Calculated properties

Si2CN4 [Aea2], Cu on C's site by DD-RSH-CAM (remark: less sure for a partly filled d or f shell; this method missed its lab check) -> transition level above valence band (-1/-2) 4.40 eV, transition level below conduction band (-1/-2) 3.06 eV